Computed values

We ran PET-MAD (a learned potential) on the second structural variant of the Σ9(114) boundary in molybdenum with sulfur occupying interstice 2 and found that its segregation energy normalised per defect is -2.69 eV and its excess volume per unit area is 0.602 Å. When a Σ9(221) boundary in copper with carbon substituted at the large-volume site and a host vacancy at the small-volume site is calculated with PET-MAD (a learned potential), the segregation energy normalised per defect is -0.452 eV and the excess volume per unit area is 0.865 Å. We ran r2SCAN on a Σ9(114) CSL boundary in Cu with S inserted interstitially at site 1 and found that its segregation energy normalised per defect is -0.231 eV, its grain boundary energy per unit area is 0.596 J/m², its excess volume per unit area is 0.837 Å and its specific resistance is 0.4835 fΩ m². When the Rh Σ11(113) GB with P and H co-segregated to interstitial sites 1 and 2 respectively is calculated with r²SCAN (VASP, on a learned potential's structure, coarse mesh), the segregation energy normalised per defect is -0.489 eV and the grain boundary energy per unit area is -0.814 J/m². When a (11-21) Ru GB with S solute occupying the substitutional site with less free volume is calculated with PET-MAD (a learned potential), the segregation energy normalised per defect is 0.178 eV, the grain boundary energy per unit area is 0.816 J/m² and the excess volume per unit area is 0.705 Å. When a Σ9(221) grain boundary in Cu with O in hole 1, in a 3-fold cell is calculated with PET-MAD (a learned potential), the segregation energy normalised per defect is -0.922 eV and the excess volume per unit area is 0.344 Å. We ran LDA (VASP) on the Co Σ19(331) GB with F substituting for Co at the open site and found that its segregation energy normalised per defect is -2.13 eV and its grain boundary energy per unit area is -1.17 J/m². We ran PET-MAD (a learned potential) on a Σ11(113) grain boundary in Rh with substitutional S at the loose site and found that its segregation energy normalised per defect is -1.07 eV, its grain boundary energy per unit area is -0.997 J/m² and its excess volume per unit area is 1.19 Å. We ran r2SCAN on a Σ9(221) CSL boundary in Mo with O inserted interstitially at site 1 and found that its segregation energy normalised per defect is -2.39 eV, its grain boundary energy per unit area is 0.992 J/m², its excess volume per unit area is 0.448 Å and its specific resistance is 1.091 fΩ m². We ran PET-MAD (a learned potential) on a (10-14) grain boundary in ruthenium containing a monovacancy at its compressed site and found that its segregation energy normalised per defect is -1.59 eV, its grain boundary energy per unit area is 1.92 J/m² and its excess volume per unit area is 0.290 Å. We ran PET-MAD (a learned potential) on a (10-15) grain boundary in Ru with O in hole 1 and O in hole 2 and O for its roomy atom and O for its tight atom and found that its segregation energy normalised per defect is -1.79 eV, its grain boundary energy per unit area is -1.73 J/m² and its excess volume per unit area is 1.00 Å. We ran PET-MAD (a learned potential) on a Σ13(510) grain boundary in W with C in hole 1 and P for its roomy atom and found that its segregation energy normalised per defect is -1.68 eV and its excess volume per unit area is 1.08 Å. When a Σ13(320) grain boundary in Cu with S in hole 1 and O for its roomy atom, in a 2-fold cell is calculated with r2SCAN, the segregation energy normalised per defect is -0.661 eV, the excess volume per unit area is 0.925 Å and the specific resistance is 0.6926 fΩ m². We ran PET-MAD (a learned potential, grain ang: 16, relaxed ang: 12) on a Σ = 19 (116) rhodium grain boundary decorated with H in both interstitial void 1 and the spacious substitutional site, S in interstitial void 3 and P in the compressed substitutional site and found that its segregation energy normalised per defect is -0.661 eV, its grain boundary energy per unit area is 0.316 J/m² and its excess volume per unit area is 0.954 Å. When a (10-12) grain boundary in Ru with C in hole 2 and O for its tight atom is calculated with r2SCAN, the segregation energy normalised per defect is -1.25 eV, the grain boundary energy per unit area is -1.34 J/m², the excess volume per unit area is 0.896 Å and the specific resistance is 0.792 fΩ m². When a Σ17(530) grain boundary in Cu, second form, with its tight atom taken out is calculated with PET-MAD (a learned potential), the segregation energy normalised per defect is -0.894 eV, the grain boundary energy per unit area is 1.40 J/m² and the excess volume per unit area is 0.486 Å.